Simulation summary

| formula | system | functional | remark | result |
|---|---|---|---|---|
| 2H-WSe₂ | barium incorporated on the tungsten sublattice (Ba_W) | r2SCAN+rVV10 | the spin is unsure | number of singly occupied orbitals in the +1 charge state 1; number of singly occupied orbitals in the -1 charge state 1; Ba site-projected magnetic moment inside the PAW augmentation sphere, defect charge +1 0.02 μ_B; Ba site-projected magnetic moment inside the PAW augmentation sphere, defect charge -1 0.02 μ_B |
| polar orthorhombic (Pca21) HfO₂ with Ti on 12.5% of the cation sites | coherently strained (001) film, 0% biaxial, disorder represented by one Hf₂₈Ti₄O₆₄ quasirandom cell, single ferroelectric domain, 1-axis long, 3-axis parallel to the fluorite-referenced polarization | r²SCAN | not checked against measurements | elastic constant C44 88 GPa; elastic constant C55 73 GPa; elastic constant C66 124 GPa |